Simulation summary

We ran r²SCAN on Sn substituting for Ti at the (113) twin boundary in C54 TiSi2 (one solute atom per 0.72 nm², with a the shortest axis and c the longest) (remark: not checked against measurements; the fracture surfaces are metastable) and found that its Δ(2γ_int) per solute atom in the Rice-Wang model, solute in the as-cleaved position (negative = embrittling) is -1.51 eV, its Δ(2γ_int), solute left at its as-cleaved site is -0.34 J m⁻² and its surface segregation energy from a substitutional site in bulk TiSi2, solute left at its as-cleaved site (negative if bound) is -3.58 eV.